With B3LYP-D4/C-PCM, we obtain for the second transition state in the aqueous cleavage of the Ge-H bond of Ge(SiH3)F2-H (a cluster model of SiGe) by HF (3 further explicit waters, etchant at 1 mol/L, associative path; at this point: Ge-H breaks and H transfer) a r(Ge–H_leaving) of 1.914 angstrom and a magnitude of the imaginary wavenumber of 588 cm⁻¹.
Calculations on the first transition state in the aqueous cleavage of the Ge-H bond of Ge(GeH3)(OH)2-H (a cluster model of germanium) by F⁻ (3 further explicit waters, etchant at 1 mol/L, associative path; at this point: Ge-F forms) with B3LYP-D4/C-PCM yield a r(Ge–H_leaving) of 1.537 angstrom, a magnitude of the imaginary wavenumber of 61 cm⁻¹, a Ge···F distance for the bond being formed of 2.605 angstrom and an angle θ between the incipient bond and the bond to the leaving group (LG) of 81 °.
With B3LYP-D4/C-PCM, we obtain for the third transition state in the aqueous cleavage of the Ge-H bond of Ge(GeH3)2F-H (a cluster model of germanium) by OH⁻ (3 further explicit waters, etchant at 1 mol/L, associative path; at this point: H transfer) a r(Ge–H_leaving) of 3.427 angstrom and a magnitude of the imaginary wavenumber of 1044 cm⁻¹.
Calculations on the post-reaction complex of the ligand exchange GeH4 + AlCl3 → GeH3Cl + AlHCl2 in the gas phase (singlet) with ωB97X-D3(BJ) yield a length of the Ge–H bond that is cleaved in the reaction of 4.81 angstrom, a Mayer bond order of the Ge–H bond broken in the reaction of 0.00, a length of the Al–Cl bond that is cleaved in the reaction of 2.41 angstrom, a Mayer bond order of the Al–Cl bond broken in the reaction of 0.48, a germanium–chlorine distance for the bond that the reaction forms of 2.23 angstrom and a Ge–Cl Mayer BO (bond made in the reaction) of 0.78.
With B3LYP-D4/C-PCM, we obtain for the second transition state in the aqueous oxidation of the Ge-H bond of GeH(SiH3)F-H (a cluster model of SiGe) by H2O2 (3 further explicit waters, etchant at 1 mol/L, multistep oxidation; at this point: H-O forms, Ge-H breaks and O-O breaks) a r(Ge–H_leaving) of 1.622 angstrom and a magnitude of the imaginary wavenumber of 748 cm⁻¹.
Calculations on gaseous GeH2Me⁺ (singlet, cation of: dihydrido(methyl)germanium) with ωB97X-D3(BJ) yield a Ge–H distance (center to ligand) of 1.521 angstrom, a Ge–C interatomic distance of 1.897 angstrom, a min ∠C-Ge-H of 121 °, a widest C–Ge–H angle of 122 ° and a H–Ge–H angle of 117 °.
Calculations on gaseous GeH2(thf)⁺ (doublet, cation of: dihydrido(tetrahydrofuran)germanium) with ωB97X-D3(BJ) yield a Ge–H distance (center to ligand) of 1.538 angstrom, a Ge–O interatomic distance of 1.906 angstrom, a H–Ge–H angle of 118 °, a min ∠H-Ge-O of 99 ° and a widest H–Ge–O angle of 100 °.
With B3LYP-D4/C-PCM, we obtain for the second transition state in the aqueous oxidation of the Ge-H bond of GeH(SiH3)(OH)-H (a cluster model of SiGe) by HO2⁻ (3 further explicit waters, etchant at 1 mol/L, multistep oxidation; at this point: H-O forms, Ge-H breaks and O-O breaks) a r(Ge–H_leaving) of 1.651 angstrom and a magnitude of the imaginary wavenumber of 860 cm⁻¹.
Calculations on gaseous GeHEt2⁻ (singlet, anion of: diethylhydridogermanium) with ωB97X-D3(BJ) yield a Ge–H distance (center to ligand) of 1.622 angstrom, a Ge–C distance (center to ligand) of 2.047 angstrom, a C–Ge–C angle of 98 °, a min ∠C-Ge-H of 95 ° and a widest C–Ge–H angle of 96 °.
With B3LYP-D4/C-PCM, we obtain for Ge(SiH3)2F-H dissolved in H2O (before any attack on the bond shown by the dash) a r(Ge–H_leaving) of 1.543 angstrom.
Calculations on the third transition state in the aqueous cleavage of the Ge-H bond of GeH(SiH3)F-H (a cluster model of SiGe) by OH⁻ (3 further explicit waters, etchant at 1 mol/L, associative path; at this point: H transfer) with B3LYP-D4/C-PCM yield a r(Ge–H_leaving) of 3.344 angstrom and a magnitude of the imaginary wavenumber of 1044 cm⁻¹.
Calculations on the transition state in the aqueous cleavage of the Ge-H bond of GeH(GeH3)2-H (a cluster model of germanium) by H2F3⁻ (3 further explicit waters, etchant at 1 mol/L, direct path with no adduct; at this point: Ge-F forms, Ge-H breaks and H transfer) with B3LYP-D4/C-PCM yield a r(Ge–H_leaving) of 1.934 angstrom, a magnitude of the imaginary wavenumber of 506 cm⁻¹, a Ge···F distance for the bond being formed of 2.015 angstrom and an angle θ between the incipient bond and the bond to the leaving group (LG) of 175 °.